First-principles data

Task: estimate the r2SCAN+rVV10 with HSE06 band edges result for trigonal GeO2(10-11) with a cubic FeNi3(100) overlayer (remark: this method failed a lab check: a barrier's change between two metals on one substrate).
Answer: electron barrier 1.18 eV and hole barrier 4.26 eV

Task: estimate the r2SCAN with HSE06 band edges result for AlAs(001) contacted by Ta (remark: this method failed a lab check: a barrier's change between two contacts on one III–V crystal; this method failed a lab check: a barrier's change between two nitrides or other such compounds on Si or Ge).
Answer: electron barrier 0.793 eV and hole barrier 1.20 eV

Task: estimate the r2SCAN+rVV10 with HSE06 band edges result for rhombohedral KNdS2(10-14) with a cubic LaNi2(110) overlayer (remark: this method failed a lab check: a barrier's change between two metals on one substrate; 4f levels left out).
Answer: electron barrier 0.275 eV and hole barrier 2.80 eV

Q: What does r2SCAN+rVV10 with HSE06 band edges give for cubic ZrO2(111) with a cubic YSb(100) overlayer (remark: this method failed a lab check: a barrier's change between two metals on one substrate)?
A: The electron barrier is 0.795 eV and the hole barrier is 4.20 eV.

Task: estimate the r2SCAN with hybrid band edges result for amorphous Hf0.6Y0.4O1.8 on top of GaN (remark: a learned potential made the glass; this method failed a lab check: barrier for electrons).
Answer: electron barrier 1.65 eV

Task: estimate the r2SCAN+rVV10 with HSE06 band edges result for trigonal SrZn2P2(0001) with a trigonal HfTe2(0001) overlayer (remark: this method failed a lab check: a barrier's change between two metals on one substrate).
Answer: electron barrier 1.39 eV and hole barrier 0.0579 eV

Task: estimate the r2SCAN+rVV10 with HSE06 band edges result for cubic AlSb(110) with a W(110) (Im-3m) overlayer (remark: this method failed a lab check: a barrier's change between two metals on one substrate).
Answer: electron barrier 0.596 eV and hole barrier 0.959 eV

Task: estimate the r2SCAN+rVV10 with HSE06 band edges result for hexagonal InN(10-10) with an orthorhombic Pd2B(101) overlayer (remark: this method failed a lab check: a barrier's change between two metals on one substrate).
Answer: electron barrier -0.495 eV and hole barrier 1.18 eV

Q: What does r2SCAN+rVV10 with HSE06 band edges give for cubic NbFeSb(110) with an orthorhombic BaPd(010) overlayer (remark: this method failed a lab check: a barrier's change between two metals on one substrate)?
A: The electron barrier is 0.665 eV and the hole barrier is 0.591 eV.

Q: What does r2SCAN+rVV10 with HSE06 band edges give for monoclinic As2Se3(010) with a hexagonal Hf(10-11) overlayer (remark: this method failed a lab check: a barrier's change between two metals on one substrate)?
A: The electron barrier is 1.22 eV and the hole barrier is 0.748 eV.

Task: estimate the r2SCAN+rVV10 with HSE06 band edges result for orthorhombic InPO4(011) with an orthorhombic NiSi(001) overlayer (remark: this method failed a lab check: a barrier's change between two metals on one substrate).
Answer: electron barrier 1.73 eV and hole barrier 2.80 eV

Q: What does r2SCAN+rVV10 with HSE06 band edges give for P63/mmc NbSe2(0001) on P63mc CdS(11-20), fit 2 (remark: this method failed a lab check: a barrier's change between two metals on one substrate)?
A: The electron barrier is 1.25 eV and the hole barrier is 0.936 eV.

Task: estimate the r2SCAN+rVV10 with HSE06 band edges result for monolayer WSe2 on VTe2 (remark: this method failed a lab check: a barrier's change between two contacts, against spectra).
Answer: electron barrier 1.31 eV and hole barrier 0.436 eV

Task: estimate the r2SCAN+rVV10 with HSE06 band edges result for monoclinic HfSe3(001) with a hexagonal Zr(10-10) overlayer (remark: this method failed a lab check: a barrier's change between two metals on one substrate).
Answer: electron barrier -0.0690 eV and hole barrier 0.896 eV

Task: estimate the r2SCAN+rVV10 with HSE06 band edges result for cubic BeSe(110) with a cubic Li(110) overlayer (remark: this method failed a lab check: a barrier's change between two metals on one substrate).
Answer: electron barrier 1.12 eV and hole barrier 2.22 eV

Task: estimate the r2SCAN+rVV10 with HSE06 band edges result for trigonal Ag2BaS2(0001) with a tetragonal Ni3P(110) overlayer (remark: this method failed a lab check: a barrier's change between two metals on one substrate).
Answer: electron barrier 0.733 eV and hole barrier 1.25 eV